DFT results

| Crystal | Symmetry | Theory | Result |
|---|---|---|---|
| Ag$_5$Au$_3$S$_4$ (silver gold sulfide) | P1 | r2SCAN | hydrogenic acceptor ionization energy E$_A$ 160.7 meV; acceptor Bohr radius 3.4 Å; shallow-donor binding energy in the hydrogenic effective-mass approximation 35.1 meV; orbit radius of a donor electron in the hydrogenic model 16.1 Å; effective static dielectric constant seen by a point charge 13.0 |
| CsTbZnSe$_3$ (cesium terbium zinc selenide) | Cmcm | r2SCAN+rVV10 | hydrogenic acceptor ionization energy E$_A$ 175.3 meV; acceptor Bohr radius 4.2 Å; effective static dielectric constant seen by a point charge 10.3 |
| Ba$_2$HfS$_4$ (barium hafnium sulfide) | I4/mmm | r2SCAN+rVV10 | hydrogenic acceptor ionization energy E$_A$ 35.4 meV; acceptor Bohr radius 7.3 Å; effective static dielectric constant seen by a point charge 27.2 |
| SrSn$_3$S$_4$ (strontium tin sulfide) | Pm | r2SCAN+rVV10 | hydrogenic acceptor ionization energy E$_A$ 7.9 meV; acceptor Bohr radius 28.9 Å; shallow-donor binding energy in the hydrogenic effective-mass approximation 4.3 meV; orbit radius of a donor electron in the hydrogenic model 58.1 Å; effective static dielectric constant seen by a point charge 29.2 |